DFT results

DD-r2SCAN predicts that Ru on Hf's site in monoclinic HfO2 [P21/c] (net spin 0 μB at charge -2 and 1 μB at charge -3) (remark: one charge is never the lowest (negative U)) has a mass-weighted lattice relaxation ΔQ between the -2 and -3 charge states of 12.82 amu^½ Å and a largest single-atom relaxation between charge states -2 and -3 of 1.19 angstrom.